Computed values

## Y1 Zn5 (#216)
BLYP results
density of states within about 0.2 eV of the Fermi energy: 0.436 states/eV per atom

## Hf3SnO8 (I-42m), +3.6% biaxial strain in the (001) plane, other dimensions held
DFT (PBEsol) results
wavenumber of the lowest-lying optical phonon at the Brillouin zone centre (negative if imaginary): 24.72 cm^-1
mean high-frequency relative permittivity: 5.264
direction-averaged n(0): 2.294
Δn (ne − no): -0.149

## H6 Mn1 Na3 (#148), -3.6% biaxial strain in the (11-20) plane
HSEsol results
theoretical bandgap energy: 2.33 eV

## Bi1 I1 Zn1 (#63)
rVV10 results
remark: without LO-TO splitting
highest optical phonon frequency at Γ: 175 cm^-1